Simulation summary

Formula; Case; Theory; Remark; Defect level (+1/0) above EV of silicon [eV]; E_CBM(Si) − ε(+1/0) [eV]; (+1/0) charge transition level above the VBM of amorphous SiO2 [eV]; Trap depth below the conduction band of amorphous SiO2, +1/0 transition [eV]; (+1/0) charge transition level above the VBM of amorphous HfO2 [eV]; Trap depth below the conduction band of amorphous HfO2, +1/0 transition [eV]
interstitial H near the interface of HfO2/SiO2 on Si(001); 1.4 Å into the amorphous SiO2 from interface 1, the upper (001) face of Si against SiO2, bonded to 2 Si at charge +1, bonded to 1 Si at charge -1; hybrid DFT (HSE06); "one site in one model; its rebonding leaves an atom further out short of a bond; its depth differs with its charge; this method missed its lab check"; 0.59; 0.54; 4.44; 3.03; 3.79; 1.77